* Ti12Hg7Sr5O36 in Immm: r²SCAN density 7.16 g/cm³, energy above competing phases 38 meV/atom, cohesive energy 5.50 eV/atom